DFT results

Q: What does r²SCAN ΔSCF on r²SCAN+rVV10 geometries give for a Xe atom (no bond to the surface) of reacted XeF2 (split into Xe (with no bond to the surface) and 2 × F (on Hf)) on aminated m-HfO2(001) with 3.8 bridging NH2/nm² and 3.8 bridging OH/nm² (coverage 0.95 per nm²) (remark: not checked against measurements; the surface is metastable, as it has a lower form; other products may be lower)?
A: The Xe 3d5/2 core-level shift with respect to Xe bound to 2 F atoms in gaseous XeF2 is -4.66 eV, the initial-state contribution to the Xe 3d5/2 core-level shift relative to Xe bonded to 2 F in gas-phase XeF2 is -3.85 eV and the final-state contribution to the Xe 3d5/2 core-level shift relative to Xe bonded to 2 F in gas-phase XeF2 is -0.81 eV.